{"compound": "gas-phase ligand exchange Ir(acac)(CO)2 + Si2H6 → IrH(CO)2 + CH3C(O)CHC(CH3)OSiH2SiH3", "system": "acac: acetylacetonate", "method": "transition-state theory with Eckart tunneling on ωB97M-V//ωB97X-D3(BJ)", "remark": "not checked against measurements", "common logarithm of the limiting high-pressure reaction probability per collision at 100 °C": -18.6, "common logarithm of the limiting high-pressure reaction probability per collision at 200 °C": -15.4, "common logarithm of the limiting high-pressure reaction probability per collision at 300 °C": -13.6, "common logarithm of the limiting high-pressure reaction probability per collision at 400 °C": -12.4}
{"compound": "gas-phase dissociative ionization e⁻ + OsMe4 → OsMe3⁺ + CH3 + 2 e⁻", "method": "r2SCAN-D4//ωB97X-D3(BJ)", "remark": "not checked against measurements", "thermodynamic energy threshold E_thr at 0 K [eV]": 9.84}
{"compound": "4H-SiC", "system": "vacancy-chlorine pair (V_Si–Cl_C), 4H polytype, charge +2, spin 3/2, on the hexagonal site of Si and the quasi-cubic site of C, about Cs symmetry, nucleus: C with 3 Si at 1.84 to 1.85 Å, with the most spin, mean of 3 alike", "method": "r2SCAN on HSE06 geometries", "remark": "a state with opposed spins is lower; the ground state is unsure; in a test radical the isotropic part was over 25% off the all-electron value", "isotropic HFCC for ¹³C [MHz]": 50.4, "axial component b of the carbon-13 hyperfine tensor (A∥ = a + 2b) [MHz]": 21.7}
{"compound": "Sb in place of one Si atom 1.5 Å below the Si-terminated IrSi(011) surface", "system": "axes b < a < c", "method": "rev-vdW-DF2", "remark": "metastable, as the impurity lies lower away from the site", "Sb z-coordinate relative to the top atoms of the clean slab (positive towards vacuum) [Å]": -1.55, "Sb displacement from the ideal lattice site [Å]": 0.25, "shortest Sb–Ir distance [Å]": 2.58, "shortest Sb–Si distance [Å]": 2.77, "Sb Bader charge [e]": 0.77, "maximum host-atom displacement Δr_max [Å]": 0.41}
{"compound": "amorphous InGaZnO_x (In/Ga/Zn molar ratio 3/1/1)", "system": "In atom (bonded to 5 O; to 6 O without the defect; 2.42 Å from the defect) at an O vacancy (charge 0; the missing O was bonded to 2 In and 2 Zn; nearest metals In at 1.8 Å, Zn at 2.0 Å, Zn at 2.1 Å, In at 2.4 Å and Zn at 3.2 Å)", "method": "r2SCAN meta-GGA", "remark": "such values missed their lab check, which had only other elements; a learned potential made the glass", "C_Q (e²qQ/h) of ¹¹⁵In [MHz]": 296, "EFG asymmetry parameter η": 0.58}
{"compound": "amorphous InGaZnO4 of low density (5.24 g/cm³)", "system": "In atom (bonded to 6 O at 2.04 to 2.43 Å), defect-free, quenched sample 7", "method": "r2SCAN meta-GGA", "remark": "such values missed their lab check, which had only other elements; a learned potential made the glass; the sign means little, as η is near 1", "C_Q (e²qQ/h) of ¹¹⁵In [MHz]": 194, "EFG asymmetry parameter η": 0.98}
{"compound": "the gas-phase dissociation BH(OMe)2 → BH(OMe) + OCH3", "method": "B2GP-PLYP-D3(BJ)//ωB97X-D3(BJ)", "remark": "not checked against measurements", "bond dissociation energy D_0 [eV]": 5.78}
{"compound": "formation of [Fe(CN)3(H2O)3]⁻ from [Fe(CN)2(H2O)4] and CN⁻ in aqueous solution with release of H2O", "system": "ligand, in any protonation state: cyanide", "method": "ωB97M-V/C-PCM//B3LYP-D4 with no outer waters", "remark": "the same calculation in ωB97M-V/SMD missed its lab check; a species may have a lower form", "log10 K_assoc at T = 25 °C": 4.9}
{"compound": "H3O⁺-assisted hydrolysis of SiF3–CH3 (a cluster mimicking low-k organosilica) at the Si–C bond in water", "system": "1 further explicit water, etchant at 1 mol/L, associative path", "method": "ωB97M-V/SMD//B3LYP-D4", "remark": "this method missed its lab check; no saddle was found, so a constrained structure stands in for it; with so few waters the separated reactants lie too high, so the etchant seems too reactive", "electronic energy of transition state 1 (silicon–oxygen bond formation) referenced to the infinitely separated reactants [kJ mol⁻¹]": 33.1}
{"compound": "Ca-doped tetragonal (P42/nmc) ZrO2 with Ca on 6.25% of cation sites and compensating vacancies on 3.12% of O sites", "system": "clamped to the polar phase's (001) plane at -2% biaxial strain, in its own lowest orientation, one quasi-random Zr30Ca2O62 cell", "method": "r2SCAN meta-GGA", "remark": "not checked against measurements", "one third of the trace of the optical dielectric tensor": 4.93}
{"compound": "BBr2BBr + Br⁻ channel of DEA to gaseous B2Br4", "system": "parent molecule: diboron tetrabromide", "method": "CCSD(T)//ωB97X-D3(BJ)", "remark": "not checked against measurements", "thermodynamic energy threshold E_thr at 0 K [eV]": 0.65}
{"compound": "the reaction CH2C* → CH2* + C* on Ni-terminated δ-Ni2Si(100) (axes b < a < c)", "method": "RPBE//rev-vdW-DF2", "remark": "not checked against measurements", "ΔE_rxn (species adsorbed separately) [eV]": 1.15}
{"compound": "gas-phase dissociative ionization e⁻ + MoO2(OMe)2 → MoO2(OMe)⁺ + OCH3 + 2 e⁻", "method": "r2SCAN-D4//ωB97X-D3(BJ)", "remark": "not checked against measurements", "thermodynamic energy threshold E_thr at 0 K [eV]": 12.59}
{"compound": "model structure 2 for the SiO2-on-Si(001) system", "system": "O atom (bonded to 2 Si at 1.62 Å with an angle of 132°; 3.2 Å from the defect's centre; 4.8 Å into the amorphous SiO2 from the interface) at interstitial H (charge -1; 3.8 Å into the amorphous SiO2 from the interface) in a stack", "method": "PBEsol ΔSCF on HSE06 geometries", "remark": "atoms' shifts narrowly missed their lab check; one small model of the interface", "oxygen 1s binding energy minus its average over the interior of the amorphous SiO2 lacking the defect [eV]": -0.51, "initial-state contribution to the O 1s core-level shift relative to the mean line position inside defect-free amorphous SiO2 [eV]": -0.50, "O 1s final-state shift, referenced to the mean peak position in the interior of the pristine amorphous SiO2 [eV]": -0.01}
{"compound": "elementary step chain-C6* → 2 CCC* over Mo(110)", "system": "chain-C6: a chain of bare carbon atoms", "method": "RPBE//rev-vdW-DF2", "remark": "not checked against measurements", "ΔE_rxn (species adsorbed separately) [eV]": -0.15}
{"compound": "wurtzite ZnO", "space_group": "No. 186", "system": "migration of the N_O–V_O pair, path: the lowest for long-range travel within one plane, charge +1", "method": "r2SCAN meta-GGA", "remark": "not checked against measurements", "migration barrier Em [eV]": 1.52}
{"compound": "gas-phase reaction SiCl4 → SiCl3 + Cl", "method": "CCSD(T)//PBE0-D3(BJ)", "reaction enthalpy at 298 K [kJ mol⁻¹]": 452.2}
{"compound": "bare Co(0001)", "system": "reaction Ru(tmm)(CO)3 → C7H5O3Ru* + H* (by C-H scission; Ru(tmm)(CO)3 = tricarbonyl(trimethylenemethane)ruthenium) at a full inhibitor layer of acetylacetone (enol) (bound by Hacac → C5H7O2* + ½ H2; 2.7 per nm²), less one molecule per cell,, 1.47 nm² cell, gas at 10 Pa", "method": "transition-state theory on rev-vdW-DF2//r2SCAN+rVV10", "remark": "not checked against measurements; an unconfirmed saddle; the inhibitors move aside, over an unknown barrier; with estimated vibrations", "Arrhenius activation energy at 250 °C, relative to the adsorbed state [eV]": 0.70, "log10 k_fwd (k_fwd in s⁻¹, adsorbed reactant) at 250 °C": 6.1, "decadic logarithm of the reaction probability per incident molecule at 250 °C": 0.0}
{"compound": "gaseous ReS3⁺", "system": "singlet, cation of: rhenium trisulfide", "method": "ωB97X-D3(BJ)", "net atomic charge of rhenium in the Hirshfeld scheme [e]": 0.62, "Hirshfeld charge per S atom [e]": 0.13}
{"compound": "the reaction AlH2(acac)* → AlH(acac)* + H* on Al-terminated θ-CuAl2(001)", "system": "acac: acetylacetonate", "method": "optB88-vdW//rev-vdW-DF2", "remark": "the same calculation in rev-vdW-DF2 missed its lab check", "ETS − E(gas-phase reactant) [eV]": -1.57}
{"compound": "amorphous Ga-Zn oxide (Ga:Zn = 1:2)", "system": "Zn atom (neighbours O at 1.93, 2.07, 2.10 and 2.20 Å; nearest metal Ga at 2.86 Å; 1.91 Å from the defect) at an O vacancy (charge +1; the missing O was bonded to 2 Ga and 1 Zn; nearest metals Ga at 1.7 Å, Zn at 1.9 Å, Zn at 2.5 Å, Ga at 3.2 Å and Zn at 3.6 Å)", "method": "r2SCAN meta-GGA", "remark": "a learned potential made the glass; this form is never the stable one in HSE06", "s-orbital spin population in the atom's PAW sphere [electrons]": 0.021, "p-projected spin density integrated over the atomic PAW sphere [electrons]": 0.029, "spin-up minus spin-down d occupation in the atom's PAW sphere [electrons]": 0.017}
{"compound": "the gas-phase ion-pair formation e⁻ + Cu(OAc) → Cu⁺ + OAc⁻ + e⁻", "method": "PBE0-D3(BJ)//ωB97X-D3(BJ)", "remark": "not checked against measurements", "thermodynamic energy threshold E_thr at 0 K [eV]": 8.14}
{"compound": "reaction Mo(N(CH3)2)2(NH3)* → Mo(N(CH3)2)2(NH2)* + H* on Mo/N-terminated β-Mo2N(001)", "method": "RPBE//rev-vdW-DF2", "remark": "this method puts whole depositions too far uphill", "ΔE_rxn (species adsorbed separately) [eV]": -0.45}
{"compound": "(32-53) twin boundary in WC-type WC", "method": "r2SCAN meta-GGA", "remark": "not checked against measurements", "γGB [J/m²]": 3.97, "interfacial excess volume per unit area [Å]": 0.29}
{"compound": "Si2N2O", "space_group": "Cmc21", "system": "Sb on Si's site, charge 0, spin 1/2, about C1 symmetry, nucleus: N with 2 Si at 1.71 to 1.72 Å and 1 Sb at 2.02 Å, 2.02 Å from the atom with the most spin", "method": "r2SCAN on HSE06 geometries", "remark": "in a test radical the isotropic part was over 25% off the all-electron value", "a_iso(¹⁴N) [MHz]": 7.60, "dipolar hyperfine coupling T of ¹⁴N (A∥ = A_iso + 2T) [MHz]": 1.06}
{"compound": "wurtzite GaN", "space_group": "No. 186", "system": "hydrogen-magnesium pair (H_i–Mg_Ga), in its lowest form at each charge", "method": "HSE06 hybrid DFT", "remark": "not checked against measurements", "lowest principal elastic dipole moment at charge 0 (positive sign: defect expands the lattice) [eV]": 4.0, "middle principal value of the elastic dipole tensor Pij at q = 0 (positive = expands the crystal) [eV]": 8.3, "largest principal value of the elastic dipole tensor in charge state 0 (positive for lattice expansion) [eV]": 9.1}
{"compound": "RuCpEt(CO)2 adsorbed on bare monoclinic WO3(001)", "system": "coverage 0.92 per nm², intact", "method": "r2SCAN+rVV10", "energy cost of deforming the surface to its adsorbed geometry [eV]": 0.14, "adsorbate contribution to the deformation energy [eV]": 0.06, "interaction energy of the deformed adsorbate and surface [eV]": -1.30, "nonlocal correlation contribution to the adsorption energy (dispersion) [eV]": -0.56}
{"compound": "Mo(110) (bare) vs. AlN(0001) (top Al atoms: 75% NH2, 25% NH3)", "system": "initial uptake of MoCl5 after the inhibitor aniline (100 Pa; a full layer wherever it stays), precursor at 10 Pa", "method": "transition-state theory on rev-vdW-DF2//r2SCAN+rVV10 (no better than guessing on published processes)", "remark": "this method missed its lab check on sticking probabilities; first steps on ideal surfaces, not a film's selectivity; the limits are for a further step that takes 1 s or no time; this approach missed its lab check on selectivity; uptake on AlN may be too low", "minimum log10 ratio of the uptake rate on Mo(110) to that on AlN at 250 °C": 1.7, "upper bound of log_10(r_Mo(110)/r_AlN), r = uptake rate, at 250 °C": 4.6}
{"compound": "otherwise Cl-covered Si(001)-2×1", "system": "reaction Si2H6(g) → SiH3* + SiH3* (dissociative adsorption) at the two atoms of one dimer (bare Si and bare Si), 2.36 nm² cell", "method": "r2SCAN+rVV10", "remark": "not checked against measurements", "E_ads before reaction (negative = bound) [eV]": -0.66, "E_rxn (product vs. separated reactants) [eV]": -2.68}
{"compound": "isolated system of one neutral yttrium atom and one neutral cesium atom", "system": "lowest electronic state found, relative to the separate atoms", "method": "scalar-relativistic ωB97M-V", "remark": "not checked against measurements", "interatomic potential at 1.4 Å [eV]": 68.68, "interatomic potential at 1.5 Å [eV]": 48.68, "interatomic potential at 1.6 Å [eV]": 34.84, "interatomic potential at 1.8 Å [eV]": 18.03, "interatomic potential at 2 Å [eV]": 9.153, "interatomic potential at 2.2 Å [eV]": 4.557}
{"compound": "tetragonal (P42/nmc) HfO2 with Sc on 18.8% of the cation sites and compensating vacancies on 4.69% of the O sites", "system": "stress-free, one quasi-random Hf26Sc6O61 cell", "method": "r2SCAN meta-GGA", "remark": "the same calculation in r2SCAN+rVV10 missed its lab check; the tetragonal cell is distorted, and is tetragonal only on average; nearer to cubic than to tetragonal", "mean strain-clamped static permittivity, electronic plus ionic": 24.4, "lowest principal static dielectric constant at constant strain": 22.2, "middle eigenvalue of the static dielectric tensor at fixed strain": 24.1, "largest principal static εr at constant strain": 26.8}
{"compound": "Ti2AlC", "space_group": "P63/mmc", "system": "Ru on C's site", "method": "optB86b-vdW on r2SCAN geometries", "remark": "not checked against measurements", "defect formation energy of dissolved Ru, carbon chemical potential from diamond, Ru from its bulk [eV]": 5.64}